First-principles data

1. amorphous indium gallium zinc oxide with an atomic ratio of In:Ga:Zn = 1:3:6, O atom (bonded to 1 Ga and 2 Zn at 1.81 to 1.97 Å) (the higher in coupling of 2 such), quenched, defect-free, sample ID 8: r2SCAN meta-GGA (remark: such values missed their lab check; a learned potential made the glass) ¹⁷O quadrupole coupling constant (C_Q) 4.60 MHz, asymmetry parameter η of the electric field gradient tensor 0.23
2. reaction WH2Cp2* + O* → WH2(Cp)* + cyclo[CH(O)CHCHCHCH]* on W(110): harmonic transition-state theory on rev-vdW-DF2 (remark: this method missed its lab check on barriers; an adsorbate's ring lies on the surface, and has nearly left its metal; the saddle is only one stage's, and another may be higher; a lower path, on which other bonds change too, may exist; DFT didn't follow the whole path) log10(k$_{f}$/s⁻¹) at 200 °C, per site at unit coverages -11.7, log10(k$_{f}$/s⁻¹) at 300 °C, per site at unit coverages -7.5, log10(k$_{f}$/s⁻¹) at 400 °C, per site at unit coverages -4.6
3. IrAl (No. 221), zinc diffusing by the vacancy mechanism, substitutional on the Al site, paired with V_Al: PBEsol on r2SCAN geometries (remark: not checked against measurements; an upper bound; activation energies built on it missed their lab check) E$_{m}$ (3D) 2.38 eV, E$_{saddle}$,max (solute hops) − E$_{min}$ (solute–vacancy pair) 1.99 eV
4. Rh (Fm-3m), solute W on the (111) surface, unreconstructed, with the B step (close-packed, with a triangular microfacet), on the vicinal (332) surface with terraces 12.3 Å wide, one W per 8.0 Å of step, with W in place of a top-layer Rh atom in the terrace's middle: RPBE on rescaled PBEsol geometries atomic magnetic moment of tungsten 0.0 Bohr magnetons
5. Ru(0001) covered by a quarter monolayer of hcp-hollow O in a (2×2) structure, band of the skeletal bend at N bonded to two C and two Ru (the higher in wavenumber of 2 such; one mode per cell) at the reacting site after the step SiMe3(NMe2) → SiMe3* + NMe2*, computational cell 1.0 nm² in area: r2SCAN+rVV10 (remark: not checked against measurements; the product may have lower forms) infrared intensity per cell for polarization perpendicular to the surface 0.0 km/mol
6. extra O atom at an interstitial site near the amorphous ZrO$_{2}$/amorphous Al$_{2}$O$_{3}$ interface, located 0.2 Å from interface 2 within a-Al$_{2}$O$_{3}$, at q = 0 bonded to 1 Al + 1 O + 2 Zr, at q = -2 bonded to 1 Al + 2 Zr: r2SCAN meta-GGA (remark: one site in one model; a metastable level in HSE06; the same calculation in HSE06 missed its lab check) ε(0/-1) − E$_{VBM}$, a-ZrO$_{2}$ 1.44 eV
7. C (Fd-3m), As on C's site next to interstitial C, charge +2, spin 1/2, about Cs symmetry, nucleus: As with 4 C at 1.78 to 1.82 Å, part of the defect, 2.35 Å from the atom with the most spin: HSE06 hybrid DFT ⁷⁵As NQCC 44.2 MHz, η$_{Q}$ 0.15, N↑ − N↓ in the atom's Voronoi cell 0.017 electrons, PAW-sphere s spin population of the atom -0.002 electrons, p-orbital spin population in the atom's PAW sphere -0.015 electrons, d-projected spin magnetization within the atom's PAW sphere 0.028 electrons
8. amorphous indium gallium zinc oxide with an atomic ratio of In:Ga:Zn = 1:1:2, O atom (bonded to 3 In and 1 Zn; 3.55 Å from the defect) at an O vacancy (charge 0; the missing O was bonded to 1 In, 1 Ga and 2 Zn; nearest metals Zn at 1.8 Å, In at 1.9 Å, Zn at 1.9 Å, Ga at 2.5 Å and Zn at 3.4 Å): r2SCAN meta-GGA (remark: not checked against measurements; a learned potential made the glass; with the core hole its sign may differ) initial-state ΔBE(O 1s) vs. the O mean in the defect-free film 0.13 eV, O 1s binding energy shift in the initial-state approximation, relative to the same atom without the defect -0.20 eV